DFT results

When HfCl4 adsorbed on a full inhibitor layer of (dimethylamino)dimethyl(octyl)silane (bound by SiMe2(nOct)(NMe2) + H* → SiC10H23* + C2H7N; 2.8 per nm²), less one molecule per cell, on amorphous SiO2 with 4.1 OH per nm² (1.45 nm² cell) is calculated with transition-state theory on rev-vdW-DF2//r2SCAN+rVV10 (remark: not checked against measurements; one patch of a glass that a learned potential made; the reference layer relaxed to a lower form; the slab has a lower form; with estimated vibrations), the Arrhenius activation energy of molecular desorption (250 °C) is 0.72 eV, the log10 of the rate constant of molecular desorption in s⁻¹ (150 °C) is 8.8, the log10 of the rate constant of molecular desorption in s⁻¹ (250 °C) is 10.5 and the log10 of the rate constant of molecular desorption in s⁻¹ (350 °C) is 11.6.

We ran r2SCAN+rVV10 on the reaction Ru(EtCp)2 → C14H17Ru* + H* (by C-H scission; Ru(EtCp)2 = bis(ethylcyclopentadienyl)ruthenium) at a full inhibitor layer of aniline (bound by aniline → C6H6N* + ½ H2; 3.9 per nm²), less one molecule per cell, on bare Cu(100) (1.01 nm² cell) (remark: the inhibitors move aside, over an unknown barrier) and found that its Bader charge of the reacting Cu atom at the transition state is 0.19 e, its Bader charge of the reacting C atom at the transition state is -0.18 e and its Bader charge of the reacting H atom at the transition state is -0.10 e.

We ran transition-state theory on r2SCAN+rVV10 on the reaction Y(MeCp)3 → C18H20Y* + H* (by C-H scission; Y(MeCp)3 = tris(methylcyclopentadienyl)yttrium) on clean W(110) surface (supercell area 1.13 nm², p$_{gas}$ = 10 Pa) (remark: this method missed its lab check on sticking probabilities; crowded by its periodic images) and found that its log10 of the reverse rate constant in s⁻¹ (250 °C) is -0.2 and its log10 of the reaction probability per collision (250 °C) is 0.0.

When the reaction [C2H5O]* + MoF6 → F* + [C2H5O]MoF5 at a full inhibitor layer of ethanol (bound by EtOH + OH* → C2H5O* + H2O; 5.4 per nm²), less one molecule per cell, on amorphous Al$_2$O$_3$ with 7.2×10¹⁴ OH/cm² (supercell area 1.11 nm², p$_{gas}$ = 10 Pa) is calculated with transition-state theory on rev-vdW-DF2//r2SCAN+rVV10 (remark: not checked against measurements; from a constrained structure, not a true saddle; one patch of a glass that a learned potential made; the slab has a lower form; with estimated vibrations), the log10 of the net rate per site in s⁻¹, ignoring competing reactions (250 °C) is 0.7, the log10 of the net rate per site in s⁻¹, ignoring competing reactions (400 °C) is 0.2 and the log10 of the net rate per site in s⁻¹, ignoring competing reactions (550 °C) is 0.0.

We ran transition-state theory on rev-vdW-DF2//r2SCAN+rVV10 on the reaction RuO4 → RuO3* + O* at a full inhibitor layer of (dimethylamino)dimethyl(octyl)silane (bound by SiMe2(nOct)(NMe2) → SiC12H28N* + ½ H2; 1.9 per nm²), less one molecule per cell, on bare Ru(0001) (1.57 nm² cell, gas at 10 Pa) (remark: not checked against measurements; its electronic state is in doubt; the reference layer relaxed to a lower form; with estimated vibrations) and found that its log10 of the net rate per site in s⁻¹, ignoring competing reactions (150 °C) is 4.3, its log10 of the net rate per site in s⁻¹, ignoring competing reactions (250 °C) is 4.3 and its log10 of the net rate per site in s⁻¹, ignoring competing reactions (350 °C) is 4.2.

When the reaction C6H15O3Si* → C6H14O3Si + H* at a full inhibitor layer of trimethoxy(propyl)silane (bound by Si(nPr)(OMe)3 → SiC6H15O3* + ½ H2; 1.8 per nm²) on clean Pt(111) surface (lateral cell area: 1.67 nm²) is calculated with RPBE//r2SCAN+rVV10 (remark: r2SCAN+rVV10 missed its lab check on layers' densities and losses), the activation barrier is 0.79 eV, the reaction energy (to the adsorbed products) is 0.38 eV, the reaction energy (to the separated products) is -0.61 eV and the desorption energy of the gaseous product is -0.99 eV.

We ran transition-state theory on rev-vdW-DF2//r2SCAN+rVV10 on the reaction HfCl4 → HfCl3* + Cl* at a full inhibitor layer of aniline (bound by aniline + OH* → C6H6N* + H2O; 3.3 per nm²), less one molecule per cell, on hydroxyl-covered hexagonal La$_2$O$_3$(0001) (OH coverage 10.0 nm⁻²) (supercell area 1.20 nm², p$_{gas}$ = 10 Pa) (remark: not checked against measurements; from a constrained structure, not a true saddle; the inhibitors move aside, over an unknown barrier; the slab has a lower form; the surface has many forms, and lower ones may exist; with estimated vibrations) and found that its log10 of the rate constant of the reaction from the adsorbed state in s⁻¹ (250 °C) is 8.1.

When the reaction O-H* + Hf(NO3)4 → O-Hf(NO3)3* + HNO3 at a full inhibitor layer of butanethiol (bound by BuSH + OH* → C4H9S* + H2O; 3.3 per nm²), less one molecule per cell, on amorphous HfO$_2$ with 6.7×10¹⁴ OH/cm² (supercell area 1.19 nm², p$_{gas}$ = 10 Pa) is calculated with transition-state theory on optB88-vdW//r2SCAN+rVV10 (remark: not checked against measurements; a higher saddle may lie on the way; an unconfirmed saddle; one patch of a glass that a learned potential made; with estimated vibrations), the Arrhenius activation energy of the reaction from the adsorbed state (250 °C) is 0.44 eV, the log10 of the rate constant of the reaction from the adsorbed state in s⁻¹ (250 °C) is 8.9 and the log10 of the reaction probability per collision (250 °C) is 0.0.